{"formula": "amorphous SiO2 with 4.1 OH per nm², carrying the product of O-H* + Mo(cht)(CO)3 → O-Mo(CO)3(cht·H)*", "case": "H2 adsorbed, A = 1.45 nm², P = 10 Pa", "xc": "transition-state theory on r2SCAN+rVV10", "remark": "not checked against measurements; one patch of a glass that a learned potential made; the slab has a lower form", "log10 of the equilibrium fractional coverage by the intact molecule, ignoring reactions (250 °C)": -7.6}